According to r2SCAN, La2CoTiO6 (space group Fm-3m, No. 225) (remark: not the ground state; doubtful: it includes the strain energy of another functional's geometry) has an E_f of -3.1 eV/atom.
At the PBEsol level, W2MoO9 (space group Cmmm, No. 65) shows an E_f of -2.1 eV/atom.
According to PET-OMat-S (machine-learned potential), Mg3SnGe2Si2N8 (space group P1, No. 1) has an E_f of -0.7 eV/atom.
At the PBE level, Ta4Fe3Ni9 (space group P-6m2, No. 187) shows a largest single-site spin moment (m_max) of 0.590 μ_B.
At the PET-OMAD-S (machine-learned potential) level, InAl2AsSb2 (space group Cm, No. 8) shows a V/N of 28 Å³/atom.
According to PBE, Cs2FBr (space group P4/mmm) (remark: doubtful) has a direction-averaged hole mass mh (harmonic mean) of 1.522 m_e.
At the LDA level, HfZrCN (space group Cm) (-0.8% uniaxial strain along [100]) shows an a-axis lattice constant of 10.59 angstrom, a b-axis lattice constant of 3.228 angstrom, a c-axis lattice parameter of 9.109 angstrom, a D_calc of 10.44 g/cm³, an avg. NN distance rNN of 2.258 angstrom and a shortest center-to-vertex distance in the C coordination polyhedron of 2.244 angstrom.
According to LDA, CsAsI4 (space group Cmmm, No. 65) has a calculated Eg^dir of 0.904 eV.